First-principles data

ωB97M-V//ωB97X-D3(BJ) run on the gas-phase dissociative ionization e⁻ + AlCl2(SMe) → AlCl(SMe)⁺ + Cl + 2 e⁻ (remark: not checked against measurements) finished: thermochemical threshold energy at 0 K = 12.21 eV
ωB97M-V//ωB97X-D3(BJ) run on gas-phase dissociative electron attachment e⁻ + TaEt → Ta⁻ + C2H5 (remark: not checked against measurements; an atom's spin-orbit lowering may be too small) finished: thermochemical threshold energy at 0 K = 2.48 eV
CCSD(T)//ωB97X-D3(BJ) run on F atom elimination from WF(NH2) upon gas-phase electron capture to leave the W(NH2)⁻ anion (remark: not checked against measurements; a ground state's spin is unsure) finished: thermochemical threshold energy at 0 K = 5.39 eV
ωB97M-V//ωB97X-D3(BJ) run on the gas-phase dissociative electron attachment e⁻ + InCl2(NMe3) → InCl(NMe3) + Cl⁻ (remark: not checked against measurements) finished: thermochemical threshold energy at 0 K = -1.15 eV
r2SCAN-D4//ωB97X-D3(BJ) run on gas-phase dissociative ionization e⁻ + Mo(C4H6) → Mo⁺ + 1,3-C4H6 + 2 e⁻, ligand: butadiene (remark: not checked against measurements; a ground state's spin is unsure) finished: thermochemical threshold energy at 0 K = 8.58 eV
CCSD(T)//ωB97X-D3(BJ) run on gas-phase dissociative ionization e⁻ + Mg(vinyl)2 → Mg(vinyl)⁺ + C2H3 + 2 e⁻ (remark: not checked against measurements) finished: thermochemical threshold energy at 0 K = 9.80 eV
r2SCAN-D4//ωB97X-D3(BJ) run on the gas-phase dissociative ionization e⁻ + Se(iPr) → Se + iPr⁺ + 2 e⁻ (remark: not checked against measurements) finished: thermochemical threshold energy at 0 K = 9.86 eV
ωB97M-V//ωB97X-D3(BJ) run on I atom elimination from NbI4 upon gas-phase electron capture to leave the NbI3⁻ anion (remark: not checked against measurements; unsure, as CCSD(T) disagrees) finished: thermochemical threshold energy at 0 K = -0.11 eV
PBE0-D3(BJ)//ωB97X-D3(BJ) run on gas-phase electron-impact dissociative ionization e + SnF3Br → SnF2Br⁺ + F + 2e (remark: not checked against measurements) finished: thermochemical threshold energy at 0 K = 13.69 eV
ωB97M-V//ωB97X-D3(BJ) run on gas-phase dissociative ionization e⁻ + OsMe → Os + CH3⁺ + 2 e⁻ (remark: not checked against measurements) finished: thermochemical threshold energy at 0 K = 12.16 eV
ωB97M-V//ωB97X-D3(BJ) run on the gas-phase ion-pair formation e⁻ + nPrCOOH → nPr⁺ (rearranged) + HOCO⁻ + e⁻, parent molecule: butyric acid (remark: not checked against measurements) finished: thermochemical threshold energy at 0 K = 9.61 eV
ωB97M-V//ωB97X-D3(BJ) run on gas-phase ion-pair process e⁻ + Hf(OH)3 → Hf(OH)2⁺ + OH⁻ + e⁻ (remark: not checked against measurements) finished: thermochemical threshold energy at 0 K = 10.29 eV
ωB97M-V//ωB97X-D3(BJ) run on F atom elimination from GeHF2 upon gas-phase electron capture to leave the GeHF⁻ anion (remark: not checked against measurements) finished: thermochemical threshold energy at 0 K = 2.87 eV
B2GP-PLYP-D3(BJ)//ωB97X-D3(BJ) run on gas-phase electron-impact dissociative ionization e + PHF → PH⁺ + F + 2e (remark: not checked against measurements) finished: thermochemical threshold energy at 0 K = 14.70 eV
PBE0-D3(BJ)//ωB97X-D3(BJ) run on the gas-phase ion-pair formation e⁻ + CF2ClCF2Cl → CF2ClCF2⁺ + Cl⁻ + e⁻, parent molecule: 1,2-dichlorotetrafluoroethane (remark: not checked against measurements) finished: thermochemical threshold energy at 0 K = 8.89 eV
CCSD(T)//ωB97X-D3(BJ) run on the gas-phase dissociative electron attachment e⁻ + AlCl2(NSi2H6) → AlCl2⁻ + NSi2H6 (remark: not checked against measurements) finished: thermochemical threshold energy at 0 K = 2.54 eV
B2GP-PLYP-D3(BJ)//ωB97X-D3(BJ) run on electron-induced dipolar dissociation of gaseous TiHF into H⁻ and TiF⁺ (remark: not checked against measurements) finished: thermochemical threshold energy at 0 K = 9.14 eV
B2GP-PLYP-D3(BJ)//ωB97X-D3(BJ) run on gas-phase dissociative electron attachment e⁻ + Zr(NMe2)(OH) → Zr(OH)⁻ + NMe2 (remark: not checked against measurements; a ground state's spin is unsure; spin-contaminated) finished: thermochemical threshold energy at 0 K = 3.45 eV
PBE0-D3(BJ)//ωB97X-D3(BJ) run on gas-phase dissociative ionization e⁻ + GeMe3(CH2Ph) → GeMe2(CH2Ph) + CH3⁺ + 2 e⁻ (remark: not checked against measurements) finished: thermochemical threshold energy at 0 K = 13.30 eV
ωB97M-V//ωB97X-D3(BJ) run on BCl(NH3) + Cl⁺ + 2e⁻ channel in the electron ionization of gas-phase BCl2(NH3) (remark: not checked against measurements) finished: thermochemical threshold energy at 0 K = 17.22 eV
CCSD(T)//ωB97X-D3(BJ) run on gas-phase dissociative ionization e⁻ + nPrOH → CH3CH2CH2O⁺ (rearranged) + H + 2 e⁻, parent molecule: 1-propanol finished: thermochemical threshold energy at 0 K = 10.57 eV
PBE0-D3(BJ)//ωB97X-D3(BJ) run on gas-phase dissociative electron attachment e⁻ + Ta(NEt2)3 → Ta(NEt2)2 + NEt2⁻ (remark: not checked against measurements) finished: thermochemical threshold energy at 0 K = 2.94 eV
r2SCAN-D4//ωB97X-D3(BJ) run on gas-phase DEA reaction MnF3 + e⁻ → MnF2 + F⁻ (remark: not checked against measurements) finished: thermochemical threshold energy at 0 K = 0.32 eV
ωB97M-V//ωB97X-D3(BJ) run on the gas-phase dissociative ionization e⁻ + Zr(CH2Ph)Cl3 → Zr(CH2Ph)Cl2⁺ (rearranged) + Cl + 2 e⁻ (remark: not checked against measurements) finished: thermochemical threshold energy at 0 K = 10.63 eV
r2SCAN-D4//ωB97X-D3(BJ) run on electron-induced dipolar dissociation of gaseous SiCl3(OCH2CF3) into Cl⁻ and rearranged SiCl2(OCH2CF3)⁺ (remark: not checked against measurements) finished: thermochemical threshold energy at 0 K = 7.79 eV
CCSD(T)//ωB97X-D3(BJ) run on Ru(PF3) + H⁺ + 2e⁻ channel in the electron ionization of gas-phase RuH(PF3) (remark: not checked against measurements) finished: thermochemical threshold energy at 0 K = 16.52 eV
ωB97M-V//ωB97X-D3(BJ) run on gas-phase dissociative ionization e⁻ + Cu(allyl)2 → Cu(allyl) + allyl⁺ + 2 e⁻ (remark: not checked against measurements) finished: thermochemical threshold energy at 0 K = 9.40 eV
CCSD(T)//ωB97X-D3(BJ) run on gas-phase dissociative electron attachment e⁻ + EtCOOH → CH3CHC(O)OH⁻ + H, parent molecule: propionic acid (remark: not checked against measurements) finished: thermochemical threshold energy at 0 K = 2.45 eV
ωB97M-V//ωB97X-D3(BJ) run on gas-phase ion-pair formation e⁻ + AsH2(OSiMe3) → AsH(OSiMe3)⁺ + H⁻ + e⁻ (remark: not checked against measurements) finished: thermochemical threshold energy at 0 K = 9.74 eV
PBE0-D3(BJ)//ωB97X-D3(BJ) run on gas-phase dissociative ionization e⁻ + Co(iPr-amd) → Co⁺ + iPr-amd + 2 e⁻, iPr-amd: N,N'-diisopropylacetamidinato (remark: not checked against measurements) finished: thermochemical threshold energy at 0 K = 10.62 eV
ωB97M-V//ωB97X-D3(BJ) run on gas-phase dissociative electron attachment e⁻ + RhCp(NCMe) → RhCp⁻ + MeCN, NCMe: acetonitrile (remark: not checked against measurements) finished: thermochemical threshold energy at 0 K = 0.47 eV
B2GP-PLYP-D3(BJ)//ωB97X-D3(BJ) run on gas-phase ion-pair process e⁻ + B(SH)2 → B(SH)⁺ + SH⁻ + e⁻ (remark: not checked against measurements) finished: thermochemical threshold energy at 0 K = 10.29 eV